DFT results

Crystal, Space group, Case, Method, Remark, Result
boron monoarsenide, F-43m, "90° Lomer dislocation, Burgers vector 1/2⟨110⟩, line along ⟨110⟩, glide plane (001), core structure: 5/7 ring, dipole array with cores 16 Å apart", DFT (r2SCAN), not checked against measurements; the crystal between the cell's cores is strongly sheared, "E/L (core + elastic), As/B core average 1.731 eV/Å; pre-logarithmic factor of the dislocation elastic energy 0.940 eV/Å; dislocation excess volume per unit length (average of As and B cores) 3.7 Å³/Å"
aluminium phosphide, F-43m, "90° Shockley partial dislocation, Burgers vector 1/6⟨112⟩, line along ⟨110⟩, glide plane (111), core structure: glide set, with the double-period reconstruction, dipole array with cores 19 Å apart", HSE06 on r2SCAN geometries, not checked against measurements, "average line energy of the Al- and P-terminated dislocation cores, sum of core, elastic strain and fault terms 0.674 eV/Å"
gallium(III) phosphide, F-43m, "Frank partial bounding an intrinsic stacking fault, Burgers vector b = 1/3⟨111⟩, dislocation line ∥ ⟨110⟩, stacking fault plane (111), most stable core found, periodic dipole array, core–core distance 17 Å", HSE06 on r2SCAN geometries, "not checked against measurements; a split core, whose energy depends on the cell", "average line energy of the Ga- and P-terminated dislocation cores, sum of core, elastic strain and fault terms 1.023 eV/Å"
aluminium nitride, P63mc, "undissociated basal screw dislocation, Burgers vector 1/3⟨11-20⟩, line along ⟨11-20⟩, core structure: shuffle set, in the middle of a six-membered ring, dipole array with cores 15 Å apart", HSE06 on r2SCAN geometries, not checked against measurements, "total dislocation energy per unit length, core plus elastic 1.543 eV/Å"
zinc(II) sulfide, F-43m, "30° Shockley partial dislocation, Burgers vector 1/6⟨112⟩, line along ⟨110⟩, glide plane (111), core structure: glide set, unreconstructed, dipole array with cores 18 Å apart", dielectric-dependent r2SCAN hybrid on r2SCAN geometries, not checked against measurements, "average line energy of the S- and Zn-terminated dislocation cores, sum of core, elastic strain and fault terms 0.352 eV/Å"
germanium, Fd-3m, "Frank partial bounding an intrinsic stacking fault, Burgers vector b = 1/3⟨111⟩, dislocation line ∥ ⟨110⟩, stacking fault plane (111), most stable core found, periodic dipole array, core–core distance 16 Å", HSE06 on r2SCAN geometries, "not checked against measurements; the cell has little or no gap, so it may not be converged; a split core, whose energy depends on the cell; an electronic state is unsure", E_core + Eel + ESF per unit length of dislocation 0.875 eV/Å
iridium, Fm-3m, "1/2⟨110⟩ dislocation with its line perpendicular to the Burgers vector, 1/2⟨110⟩(111) slip system, dislocation line along ⟨112⟩, dipole array with a core–core distance of 24 Å", r2SCAN on PBEsol geometries, not checked against measurements, "total dislocation energy per unit length, core plus elastic 2.172 eV/Å"
indium(III) nitride, P63mc, "90° Shockley partial dislocation on the basal plane, Burgers vector 1/3⟨1-100⟩, line along ⟨11-20⟩, glide plane (0001), core structure: glide set, with the double-period reconstruction, dipole array with cores 17 Å apart", LAK on r2SCAN geometries, "not checked against measurements; the cell has little or no gap, so it may not be converged", "average line energy of the In- and N-terminated dislocation cores, sum of core, elastic strain and fault terms 0.932 eV/Å"
cobalt metal, P63/mmc, "⟨a⟩-type edge dislocation on the prismatic plane, b = (1/3)⟨11-20⟩, u = [0001], gliding on (1-100), periodic array of dipoles, d_core–core = 20 Å", RPBE, not checked against measurements, "total dislocation energy per unit length, core plus elastic 0.965 eV/Å; pre-logarithmic factor of the dislocation elastic energy 0.389 eV/Å; volume change per unit length of dislocation 3.4 Å³/Å"
cadmium(II) telluride, F-43m, "90° Shockley partial dislocation, 1/6⟨112⟩(111) slip system, line along ⟨110⟩, most stable core structure found, dipole array with a core–core distance of 21 Å", HSE06 on r2SCAN geometries, "not checked against measurements; the cell has little or no gap, so it may not be converged; a split core, whose energy depends on the cell", "average line energy of the Cd- and Te-terminated dislocation cores, sum of core, elastic strain and fault terms 0.348 eV/Å"
molybdenum, Im-3m, "71° mixed dislocations with b = 1/2⟨111⟩, 1/2⟨111⟩(110) slip system, dislocation line along ⟨111⟩, dipole array with a core–core distance of 22 Å", r2SCAN on PBEsol geometries, not checked against measurements, "total dislocation energy per unit length, core plus elastic 1.613 eV/Å"
indium(III) phosphide, F-43m, "perfect dislocation with an angle of 60° between Burgers vector and line direction, Burgers vector 1/2⟨110⟩, line along ⟨110⟩, glide plane (111), core structure: glide set, with a 5/7 ring and a single period, dipole array with cores 20 Å apart", dielectric-dependent r2SCAN hybrid on r2SCAN geometries, not checked against measurements, "E/L (core + elastic), In/P core average 0.848 eV/Å"
elemental silicon, Fd-3m, "Frank partial bounding an intrinsic stacking fault, Burgers vector b = 1/3⟨111⟩, dislocation line ∥ ⟨110⟩, stacking fault plane (111), most stable core found, periodic dipole array, core–core distance 16 Å", dielectric-dependent r2SCAN hybrid on r2SCAN geometries, "not checked against measurements; a split core, whose energy depends on the cell", "line energy (core, elastic and stacking fault parts, mean of two unlike cores) 1.025 eV/Å"
ZnSe, F-43m, "perfect screw dislocation, Burgers vector 1/2⟨110⟩, line along ⟨110⟩, lowest core structure found, dipole array with cores 20 Å apart", HSE06 on r2SCAN geometries, not checked against measurements, "total dislocation energy per unit length, core plus elastic 0.536 eV/Å"
aluminium antimonide, F-43m, "perfect dislocation with an angle of 60° between Burgers vector and line direction, Burgers vector 1/2⟨110⟩, line along ⟨110⟩, glide plane (111), core structure: glide set, with a 5/7 ring and a single period, dipole array with cores 21 Å apart", dielectric-dependent r2SCAN hybrid on r2SCAN geometries, not checked against measurements, "E/L (core + elastic), Al/Sb core average 0.844 eV/Å"
boron nitride, F-43m, "90° Shockley partial dislocation, 1/6⟨112⟩(111) slip system, line along ⟨110⟩, most stable core structure found, dipole array with a core–core distance of 12 Å", dielectric-dependent r2SCAN hybrid on r2SCAN geometries, "not checked against measurements; a split core, whose energy depends on the cell", "average line energy of the B- and N-terminated dislocation cores, sum of core, elastic strain and fault terms 2.283 eV/Å"